First-principles data

NiNb8 in I4/mmm by r2SCAN → density of states within about 0.4 eV of the Fermi level 0.971 states/eV per atom